DFT results

Calculations on SrAu₂Al₅ (space group Immm) with r2SCAN yield an average QTAIM charge of Sr of 1.39 e, an average QTAIM charge of Au of -3.48 e and an average QTAIM charge of Al of 1.11 e.
Calculations on AgPbInCl₆ (space group P3̄1c) with r2SCAN+rVV10 yield an average QTAIM charge of Ag of 0.64 e, an average QTAIM charge of Pb of 1.37 e, an average QTAIM charge of In of 1.75 e and an average QTAIM charge of Cl of -0.63 e.
Calculations on CrI₂·2H₂O (space group C2/m) with r2SCAN+U+rVV10 yield an average QTAIM charge of Cr of 1.35 e, an average QTAIM charge of O of -1.27 e, an average QTAIM charge of H of 0.61 e and an average QTAIM charge of I of -0.64 e.
With r2SCAN+rVV10, we obtain for BaBi₂F₁₂ (space group P1̄) an average QTAIM charge of Ba of 1.79 e, an average QTAIM charge of Bi of 3.01 e and an average QTAIM charge of F of -0.65 e.